With r2SCAN meta-GGA, we obtain for orthorhombic CaZn$_3$In [Cmme] a colour CIELAB (L*) of 82, a colour CIELAB (a*) of -3, a colour CIELAB (b*) of 8 and a colour CIELAB (C*) of 8.
Calculations on orthorhombic CuCrSnSe$_4$ [Imma] with r2SCAN meta-GGA yield an electrons per atom (filled shells, Cu 3d) of 9.7, a band centre from the valence band top (filled shells, Cu 3d) of -1.82 eV, an electrons per atom (filled shells, Cr 3d) of 4.7, a band centre from the valence band top (filled shells, Cr 3d) of -2.37 eV, an electrons per atom (filled shells, Sn 5s) of 1.3 and a band centre from the valence band top (filled shells, Sn 5s) of -7.93 eV.
With r²SCAN+rVV10, we obtain for K2DyTmSe4 [P2/m] a mean electron mass of 0.53 electron masses.
Calculations on cubic Nd$_3$Ni$_6$Si$_2$ [Im$\bar{3}$m] with r2SCAN meta-GGA yield an interband ε2 (0.5 eV) of 67, an interband ε2 (0.75 eV) of 58, an interband ε2 (1 eV) of 35, an interband ε2 (1.25 eV) of 31, an interband ε2 (1.5 eV) of 50 and an interband ε2 (2 eV) of 24.
With r2SCAN meta-GGA, we obtain for tetragonal MnPt$_6$Al [P4/mmm] a resistivity times mean free path along worst axis of 8.64 ×10⁻¹⁶ Ω m² and a spin polarisation of current of 17 %.
Calculations on tetragonal C$_{28}$H$_{32}$ClCuN$_8$S$_4$ [I$\bar{4}$] with r²SCAN+rVV10 yield an electrons per atom (filled shells, C 2p) of 2.7, a band centre from the valence band top (filled shells, C 2p) of -5.75 eV, an electrons per atom (filled shells, S 3p) of 4.4, a band centre from the valence band top (filled shells, S 3p) of -2.74 eV, an electrons per atom (filled shells, Cl 3p) of 5.6 and a band centre from the valence band top (filled shells, Cl 3p) of -2.34 eV.
With r2SCAN meta-GGA, we obtain for monoclinic Ta$_6$Mo$_3$Fe [P2$_1$/m] a mean Bader charge (Ta) of 0.41 e, a mean Bader charge (Mo) of -0.58 e and a mean Bader charge (Fe) of -0.73 e.
Calculations on Hf2TiAlN [P4/mmm] with r2SCAN meta-GGA yield a mean interband ε2 from 800 to 2500 nm of 34.
With r2SCAN meta-GGA, we obtain for hexagonal Sc$_3$NiPd$_2$Al$_3$ [P$\bar{6}$2m] a mean Bader charge (Sc) of 1.58 e, a mean Bader charge (Ni) of -3.04 e, a mean Bader charge (Pd) of -2.27 e and a mean Bader charge (Al) of 0.95 e.
Calculations on tetragonal Sr$_5$Ag$_4$In [P4/mmm] with r2SCAN meta-GGA yield a mean Bader basin volume (Sr) of 21.6 Å³, a mean Bader basin volume (Ag) of 38.0 Å³ and a mean Bader basin volume (In) of 44.3 Å³.
With r2SCAN meta-GGA, we obtain for cubic Cs$_3$Cu$_{20}$Te$_{13}$ [Fm$\bar{3}$] a nearest neighbours (Cu–Cu) of 2.59 Å, a nearest neighbours (Cu–Te) of 2.60 Å, a nearest neighbours (Cs–Cu) of 3.74 Å and a nearest neighbours (Cs–Te) of 4.06 Å.
Calculations on orthorhombic La$_2$SnSe [Cmcm] with r²SCAN+rVV10 yield a states at the Fermi level of 0.59 per eV per atom.
With r2SCAN meta-GGA, we obtain for trigonal Ca$_3$Ni$_2$Cu$_2$Sb$_4$ [P$\bar{3}$m1] a field gradient Vzz (Ni) of 2.49 ×10²¹ V/m², a field gradient's asymmetry (Ni) of 0.00, a quadrupole coupling size (Ni) of 9.76 MHz, a highest NQR line (Ni) of 4.88 MHz, a field gradient Vzz (Cu) of 6.82 ×10²¹ V/m² and a field gradient's asymmetry (Cu) of 0.00.
Calculations on Li2Cu2US4 [C2/m] with r2SCAN meta-GGA yield a nearest neighbours (Cu–S) of 2.29 Å, a nearest neighbours (Li–S) of 2.57 Å and a nearest neighbours (U–S) of 2.70 Å.
Calculations on trigonal Ca$_9$Ge$_3$N$_2$ [P$\bar{3}$m1] with r2SCAN meta-GGA yield a mean Bader charge (Ca) of 1.30 e, a mean Bader charge (Ge) of -2.40 e and a mean Bader charge (N) of -2.02 e.
With r²SCAN+rVV10, we obtain for monoclinic LiGa(NH$_2$)$_4$ [P2$_1$/c] a mean Bader charge (Li) of 0.89 e, a mean Bader charge (Ga) of 1.70 e, a mean Bader charge (N) of -1.35 e and a mean Bader charge (H) of 0.35 e.
Calculations on C15H9BrClN2O3Re [P-1] with HSE06 hybrid DFT yield a calculated band gap of 2.62 eV.
Calculations on orthorhombic MnSb$_3$ [Pnma] with r2SCAN meta-GGA yield a states at the Fermi level per eV per atom of its element (Mn 3d) of 0.32, a states at the Fermi level per eV per atom of its element (Sb 5s) of 0.038 and a states at the Fermi level per eV per atom of its element (Sb 5p) of 0.29.
With r²SCAN+rVV10, we obtain for triclinic bis(thiourea) cadmium thiocyanate [P$\bar{1}$] an electron density of states mass of 3.0 m_e, an effective density of conduction states at 300 K of 1.3e+20 per cm³, a distance to the next conduction band of 0.37 eV, a hole mass of 8.0 m_e, a hole density of states mass of 12 m_e and an effective density of valence states at 300 K of 1.1e+21 per cm³.
With r2SCAN meta-GGA, we obtain for HfCo2Cu [P4/mmm] a magnetisation of 0.19 T and a spin polarisation at Fermi level of -86 %.
With r²SCAN+U, we obtain for CuTiTeO6 [C2/c] a field gradient Vzz (Cu) of -20.0 ×10²¹ V/m², a field gradient's asymmetry (Cu) of 0.37, a quadrupole coupling size (Cu) of 106 MHz, a highest NQR line (Cu) of 54.4 MHz, a field gradient Vzz (Ti) of -6.75 ×10²¹ V/m² and a field gradient's asymmetry (Ti) of 0.68.
Calculations on rhombohedral NaLi$_6$BiO$_6$ [R$\bar{3}$m] with r2SCAN meta-GGA yield a field gradient Vzz (Na) of -0.24 ×10²¹ V/m², a field gradient's asymmetry (Na) of 0.00, a quadrupole coupling size (Na) of 0.614 MHz, a highest NQR line (Na) of 0.307 MHz, a field gradient Vzz (Li) of 0.187 ×10²¹ V/m² and a field gradient's asymmetry (Li) of 0.15.
With r²SCAN+rVV10 shifted to the HSE06 gap, we obtain for CsNa2CuCl4 [Cmcm] a refractive index at long wavelengths of 1.67, an electronic permittivity of 2.80, a refractive index at 589 nm of 1.69, a birefringence at long wavelengths of 0.021, a birefringence at 589 nm of 0.026 and a Abbe number of 43.
Calculations on cubic Mo$_3$PdPtN [P2$_1$3] with r2SCAN meta-GGA yield a quadrupole coupling size (N) of 0.234 MHz and a highest NQR line (N) of 0.175 MHz.